First-principles data

Task: estimate the GGA-PBEsol result for Co8Nb3Ta (space group R3m, rhombohedral) ((0001) biaxial strain, ε = -3%).
Answer: computed band gap 0.00 eV

Q: What does GGA-PBEsol give for ReNiS4 (space group P2/m, monoclinic)?
A: The volume is 14.9 Å³/atom.